DFT results

Task: estimate the r2SCAN+rVV10 result for CsIrP (P4/nmm).
Answer: Cs-site Vzz -9.40 ×10²¹ V/m², asymmetry parameter of the electric field gradient at Cs 0.00, magnitude of e²qQ/h at the Cs site 0.780 MHz, highest zero-field quadrupole resonance frequency of the Cs nuclei 0.167 MHz, Ir-site Vzz 6.56 ×10²¹ V/m² and asymmetry parameter of the electric field gradient at Ir 0.00

Task: estimate the r2SCAN result for GeIrV (P-6m2).
Answer: Ir-site Vzz 9.09 ×10²¹ V/m² and asymmetry parameter of the electric field gradient at Ir 0.00

Task: estimate the r2SCAN result for Yb3AuO6 (P-1).
Answer: Au-site Vzz 12.7 ×10²¹ V/m², asymmetry parameter of the electric field gradient at Au 0.51, magnitude of e²qQ/h at the Au site 168 MHz and highest zero-field quadrupole resonance frequency of the Au nuclei 87.4 MHz

Task: estimate the r2SCAN result for Mg2PtSr2 (C2/c).
Answer: Pt-site Vzz -7.56 ×10²¹ V/m² and asymmetry parameter of the electric field gradient at Pt 0.11

Task: estimate the r2SCAN result for Cr2IrMnN (Pmm2).
Answer: Ir-site Vzz 4.10 ×10²¹ V/m² and asymmetry parameter of the electric field gradient at Ir 0.44

Q: What does r2SCAN give for AuGa3V12 (Pmmm)?
A: The Au-site Vzz is 4.56 ×10²¹ V/m², the asymmetry parameter of the electric field gradient at Au is 0.85, the magnitude of e²qQ/h at the Au site is 60.4 MHz and the highest zero-field quadrupole resonance frequency of the Au nuclei is 33.6 MHz.

Task: estimate the r2SCAN result for Bi3Ir3O11 (Pn-3).
Answer: Ir-site Vzz 16.2 ×10²¹ V/m², asymmetry parameter of the electric field gradient at Ir 0.84, magnitude of e²qQ/h at the Ir site 320 MHz and highest zero-field quadrupole resonance frequency of the Ir nuclei 178 MHz

Task: estimate the r2SCAN result for GaIr2Mn (P4/mmm).
Answer: Ir-site Vzz -6.25 ×10²¹ V/m², asymmetry parameter of the electric field gradient at Ir 0.48, magnitude of e²qQ/h at the Ir site 123 MHz and highest zero-field quadrupole resonance frequency of the Ir nuclei 63.9 MHz